Computed values

At the DFT (r2SCAN) level, Pd₂Dy₂Ge₃(112) surface [Cmcm] shows a non-dissociative H₂ adsorption energy with the r2SCAN functional of -0.22 eV.
According to DFT (r2SCAN), the (110) surface of Bi3SbO7 [P-1] has a non-dissociative H₂ adsorption energy with the r2SCAN functional of -0.06 eV.
According to DFT (r2SCAN), Zr₄BiTe₃(101̄0) surface [P6̄m2] has a non-dissociative H₂ adsorption energy with the r2SCAN functional of -0.26 eV.
At the DFT (r2SCAN) level, the (101) surface of Pr2Mo4O15 [P-1] shows a non-dissociative H₂ adsorption energy with the r2SCAN functional of -0.13 eV.
According to DFT (r2SCAN), SnLa₂As(101̄4) surface [R3̄m] has a non-dissociative H₂ adsorption energy with the r2SCAN functional of -0.11 eV.
According to DFT (r2SCAN), the (100) surface of Sr5Cu2O8 [I4/mmm] has a non-dissociative H₂ adsorption energy with the r2SCAN functional of -0.20 eV.
According to DFT (r2SCAN), La₄Sb₂Te(001) surface [I4̄2d] has a non-dissociative H₂ adsorption energy with the r2SCAN functional of -0.19 eV.
According to DFT (r2SCAN), Cu₇Ho₃Si₄(201̄) surface [C2/m] has a non-dissociative H₂ adsorption energy with the r2SCAN functional of -0.16 eV.
At the DFT (r2SCAN) level, the (001) surface of YPS [Pnma] shows a non-dissociative H₂ adsorption energy with the r2SCAN functional of -0.08 eV.
At the DFT (r2SCAN) level, In₂ZnAg₂S₅(130) surface [C222₁] shows a non-dissociative H₂ adsorption energy with the r2SCAN functional of -0.08 eV.
At the DFT (r2SCAN) level, Ta₂ZrC₃(010) surface [Immm] shows a non-dissociative H₂ adsorption energy with the r2SCAN functional of -0.16 eV.
According to DFT (r2SCAN), Nb₂TaC₂(011̄5) surface [R3̄m] has a non-dissociative H₂ adsorption energy with the r2SCAN functional of -0.29 eV.
At the DFT (r2SCAN) level, zinc-blende ZnS(110) surface [F4̄3m] shows a non-dissociative H₂ adsorption energy with the r2SCAN functional of -0.07 eV.
According to DFT (r2SCAN), Sn₂CuSr(110) surface [Cmcm] has a non-dissociative H₂ adsorption energy with the r2SCAN functional of -0.09 eV.
At the DFT (r2SCAN) level, Zr₈N₇(221) surface [C2/m] shows a non-dissociative H₂ adsorption energy with the r2SCAN functional of -0.21 eV.
According to DFT (r2SCAN), ZnCu₄Ni₃(311̄) surface [C2/m] has a non-dissociative H₂ adsorption energy with the r2SCAN functional of -0.48 eV.
At the DFT (r2SCAN) level, Ga₂TaHf₃(111) surface [Fmm2] shows a non-dissociative H₂ adsorption energy with the r2SCAN functional of -0.26 eV.
At the DFT (r2SCAN) level, NbLiK₂O₄(001) surface [P2₁/c] shows a non-dissociative H₂ adsorption energy with the r2SCAN functional of -0.08 eV.
According to DFT (r2SCAN), the (10-11) surface of Fe3GaN [R-3m] has a non-dissociative H₂ adsorption energy with the r2SCAN functional of -0.31 eV.
At the DFT (r2SCAN) level, MgZrB₂O₆(011̄2) surface [R3̄] shows a non-dissociative H₂ adsorption energy with the r2SCAN functional of -0.09 eV.
At the DFT (r2SCAN) level, AlY₃N₂(101̄0) surface [P6₃/mmc] shows a non-dissociative H₂ adsorption energy with the r2SCAN functional of -0.14 eV.
At the DFT (r2SCAN) level, TaNiO₄(100) surface [I4₁md] shows a non-dissociative H₂ adsorption energy with the r2SCAN functional of -0.17 eV.
At the DFT (r2SCAN) level, Pr₂TeS(011̄2) surface [R3m] shows a non-dissociative H₂ adsorption energy with the r2SCAN functional of -0.24 eV.
According to DFT (r2SCAN), In₂MgS₄(311) surface [Fd3̄m] has a non-dissociative H₂ adsorption energy with the r2SCAN functional of -0.20 eV.